| Formula | Space group | System | Functional | Remark | Maximum zone-center phonon frequency (no LO-TO splitting) [cm^-1] |
|---|---|---|---|---|---|
| rhombohedral Ca2SSe | R-3m | (0001) biaxial strain, ε = -0.75% | r²SCAN | without LO-TO splitting | 271 |